Simulation summary

We ran r²SCAN+rVV10 on antipolar o-ZrO2 (Pbca) with 3.12% Mg cation substitution compensated by 1.56% vacancies on the O sublattice (clamped to the polar phase's (001) plane at +3% biaxial strain, in its own lowest orientation, one quasi-random Zr31MgO63 cell) and found that its effective coordination number (ECN) of Mg is 5.6, its mean bond length around Mg is 2.161 Å, its effective coordination number (ECN) of Zr is 6.7, its mean bond length around Zr is 2.164 Å, its effective coordination number (ECN) of O is 3.4 and its mean bond length around O is 2.161 Å. When monoclinic (P21/c) HfO2 with Mg on 3.12% of the cation sites and compensating vacancies on 1.56% of the O sites (clamped to the polar phase's (001) plane at +3% biaxial strain, in its own lowest orientation, one quasi-random Hf31MgO63 cell) is calculated with r²SCAN+rVV10, the effective coordination number (ECN) of Mg is 5.7, the mean bond length around Mg is 2.126 Å, the effective coordination number (ECN) of Hf is 6.6, the mean bond length around Hf is 2.127 Å, the effective coordination number (ECN) of O is 3.4 and the mean bond length around O is 2.130 Å.